DFT results

DD-r²SCAN + one-dimensional multiphonon theory with HSE06 coupling run on monoclinic HfO2 (space group P21/c), Ni on Hf's site, net spin 1 μB at charge +1 and 2 μB at charge 0 (remark: the same atoms are lower as another defect; the spin is unsure; the carrier changes its orbital on the way; the host also self-traps holes; from an extrapolated curve; such values missed their lab check badly, and real capture can be far faster) finished: hole capture cross-section σ_p at 300 K via direct multiphonon emission, defect charge q = 0 before capture = 7.9e-16 cm²
HSE06 + one-dimensional multiphonon theory run on IGZO (space group No. 10), V_In center, cation-ordered structure, In site coordinated by 6 O, average distance 2.19 Å, total magnetic moment 2 μB for q = -1 and 1 μB for q = -2 (remark: one charge is never the lowest (negative U); the carrier changes its orbital on the way; from an extrapolated curve; such values missed their lab check badly, and real capture can be far faster) finished: σ_n (direct multiphonon, 300 K, q = -1) = 1.9e-18 cm², σ_n (direct multiphonon, 150 K, q = -1) = 3.9e-19 cm², σ_n (direct multiphonon, 450 K, q = -1) = 4e-18 cm², electron capture coefficient C_n at 300 K by direct multiphonon capture, initial charge state -1 = 4.4e-11 cm³/s, E_σ for electron capture near 300 K, initial charge state q = -1 = 0.05 eV
HISS + one-dimensional multiphonon theory with HSE06 coupling run on tetragonal germanium dioxide, Ti_Ge center, overall spin moment 0 μB when the defect charge is 0, 1 μB when it is -1 (remark: such values missed their lab check badly, and real capture can be far faster) finished: σ_n (direct multiphonon, 300 K, q = 0) = 1.6e-16 cm²
DD-r²SCAN + one-dimensional multiphonon theory with HSE06 coupling run on alpha-alumina (space group No. 167), Ir_i center, total magnetization (μB): 0 for q = +3, 1 for q = +2, metastable minimum for q = +2 (remark: the same atoms are lower as another defect; from an extrapolated curve; other routes probably dominate; such values missed their lab check badly, and real capture can be far faster) finished: σ_n (direct multiphonon, 300 K, q = +3) = 5.6e-20 cm²
HSE06 + one-dimensional multiphonon theory run on silicon, Au_Si–H_i center, overall spin moment 1 μB when the defect charge is +1, 2 μB when it is 0 (remark: the spin is unsure; from an extrapolated curve; such values missed their lab check badly, and real capture can be far faster) finished: hole capture cross-section σ_p at 300 K via direct multiphonon emission, defect charge q = 0 before capture = 8.8e-15 cm², hole capture cross-section σ_p at 150 K via direct multiphonon emission, defect charge q = 0 before capture = 5.1e-15 cm², hole capture cross-section σ_p at 450 K via direct multiphonon emission, defect charge q = 0 before capture = 1.1e-14 cm², hole trapping coefficient at 300 K via direct multiphonon emission, trap charge state 0 prior to capture = 1.4e-07 cm³/s, thermal activation energy of σ_p near 300 K, hole capture by the defect in charge state 0 = 0.02 eV
DD-r²SCAN + one-dimensional multiphonon theory with HSE06 coupling run on α-quartz silica, Pt_i center, overall spin moment 0 μB when the defect charge is 0, 1 μB when it is -1 (remark: one charge is never the lowest (negative U); one vibration describes it poorly; near or past the s-wave limit, so it only shows fast capture; such values missed their lab check badly, and real capture can be far faster) finished: σ_n (direct multiphonon, 300 K, q = 0) = 1.4e-13 cm²
HISS + one-dimensional multiphonon theory with HSE06 coupling run on 4H-SiC (space group P63mc), interstitial Pt, net spin 0 μB at charge 0 and 1 μB at charge -1 (remark: from an extrapolated curve; such values missed their lab check badly, and real capture can be far faster) finished: σ_n (direct multiphonon, 300 K, q = 0) = 1.2e-14 cm²
r²SCAN + one-dimensional multiphonon theory with HSE06 coupling run on monoclinic zirconia (space group No. 14), Rh_Zr center, overall spin moment 0 μB when the defect charge is -1, 1 μB when it is -2 (remark: one charge is never the lowest (negative U); the carrier changes its orbital on the way; from an extrapolated curve; such values missed their lab check badly, and real capture can be far faster) finished: σ_n (direct multiphonon, 300 K, q = -1) = 3.9e-17 cm²
r²SCAN + one-dimensional multiphonon theory with HSE06 coupling run on wurtzite GaN (space group P63mc), interstitial Ga, net spin 1 μB at charge +2 and 0 μB at charge +1 (remark: one vibration describes it poorly; from an extrapolated curve; near or past the s-wave limit, so it only shows fast capture; such values missed their lab check badly, and real capture can be far faster) finished: σ_n (direct multiphonon, 300 K, q = +2) = 5.4e-12 cm²
DD-r²SCAN + one-dimensional multiphonon theory with HSE06 coupling run on HfZrO4 (space group Pc), Pt on Hf's site, net spin 1 μB at charge -5 and 0 μB at charge -6 (remark: it has rearranged away from the named sites; one charge is never the lowest (negative U); an unsure charge correction; the repulsion is overstated; such values missed their lab check badly, and real capture can be far faster) finished: σ_n (direct multiphonon, 300 K, q = -5) = 1.2e-23 cm²
HSE06 + one-dimensional multiphonon theory run on β-Si3N4 (space group P63/m), N on Si's site, net spin 0 μB at charge -1 and 1 μB at charge -2 (remark: other routes probably dominate; such values missed their lab check badly, and real capture can be far faster) finished: hole capture cross-section σ_p at 300 K via direct multiphonon emission, defect charge q = -2 before capture = 7.3e-19 cm², hole capture cross-section σ_p at 150 K via direct multiphonon emission, defect charge q = -2 before capture = 9.3e-19 cm², hole capture cross-section σ_p at 450 K via direct multiphonon emission, defect charge q = -2 before capture = 1.2e-18 cm², hole trapping coefficient at 300 K via direct multiphonon emission, trap charge state -2 prior to capture = 8.4e-12 cm³/s, thermal activation energy of σ_p near 300 K, hole capture by the defect in charge state -2 = 0.01 eV
DD-r²SCAN + one-dimensional multiphonon theory with HSE06 coupling run on β-Ga2O3 (space group C2/m), Cr on Ga's site, on the Ga site with 6 O neighbours at a mean 2.00 Å, net spin 2 μB at charge +1 and 3 μB at charge 0 (remark: the host also self-traps holes; such values missed their lab check badly, and real capture can be far faster) finished: hole capture cross-section σ_p at 300 K via direct multiphonon emission, defect charge q = 0 before capture = 2.4e-16 cm²
HISS + one-dimensional multiphonon theory with HSE06 coupling run on zinc-blende GaAs (space group F-43m), vanadium (V, which isn't a vacancy) on Ga's site, net spin 2 μB at charge 0 and 3 μB at charge -1 (remark: from an extrapolated curve; such values missed their lab check badly, and real capture can be far faster) finished: σ_n (direct multiphonon, 300 K, q = 0) = 9e-19 cm²
DD-r²SCAN + one-dimensional multiphonon theory with HSE06 coupling run on bixbyite indium oxide (space group No. 206), Li_In center, 6-coordinate In site, mean In–O bond length 2.19 Å, spin-only moments 1 μB (charge -1) and 0 μB (charge -2) (remark: one charge is never the lowest (negative U); other routes probably dominate; such values missed their lab check badly, and real capture can be far faster) finished: σ_n (direct multiphonon, 300 K, q = -1) = 6.4e-19 cm²
DD-r²SCAN + one-dimensional multiphonon theory with HSE06 coupling run on wurtzite ZnO (space group P63mc), vacancy of Zn, net spin 1 μB at charge -1 and 0 μB at charge -2 (remark: the carrier changes its orbital on the way; such values missed their lab check badly, and real capture can be far faster) finished: σ_n (direct multiphonon, 300 K, q = -1) = 1.5e-19 cm²
HSE06 + one-dimensional multiphonon theory run on diamond-cubic Ge (space group Fd-3m), Pt on Ge's site, net spin 1 μB at charge +1 and 0 μB at charge 0 (remark: the spin is unsure; from an extrapolated curve; other routes probably dominate; such values missed their lab check badly, and real capture can be far faster) finished: σ_n (direct multiphonon, 300 K, q = +1) = 4.6e-24 cm², σ_n (direct multiphonon, 450 K, q = +1) = 1.5e-21 cm², electron capture coefficient C_n at 300 K by direct multiphonon capture, initial charge state +1 = 1.2e-16 cm³/s
HSE06 + one-dimensional multiphonon theory run on zinc-blende InP (space group F-43m), Li on In's site, net spin 1 μB at charge -1 and 0 μB at charge -2 (remark: other routes probably dominate; such values missed their lab check badly, and real capture can be far faster) finished: σ_n (direct multiphonon, 300 K, q = -1) = 4.4e-20 cm², σ_n (direct multiphonon, 150 K, q = -1) = 1.6e-22 cm², σ_n (direct multiphonon, 450 K, q = -1) = 4.6e-19 cm², electron capture coefficient C_n at 300 K by direct multiphonon capture, initial charge state -1 = 1.8e-12 cm³/s, E_σ for electron capture near 300 K, initial charge state q = -1 = 0.18 eV
HSE06 + one-dimensional multiphonon theory run on HfSiO4 (space group I41/amd), vacancy of Hf, net spin 2 μB at charge +2 and 1 μB at charge +1, in a metastable form at charge +1 (remark: from an extrapolated curve; such values missed their lab check badly, and real capture can be far faster) finished: hole capture cross-section σ_p at 300 K via direct multiphonon emission, defect charge q = +1 before capture = 1.8e-19 cm², hole capture cross-section σ_p at 150 K via direct multiphonon emission, defect charge q = +1 before capture = 8.7e-21 cm², hole capture cross-section σ_p at 450 K via direct multiphonon emission, defect charge q = +1 before capture = 8.2e-19 cm², hole trapping coefficient at 300 K via direct multiphonon emission, trap charge state +1 prior to capture = 1.1e-12 cm³/s, thermal activation energy of σ_p near 300 K, hole capture by the defect in charge state +1 = 0.10 eV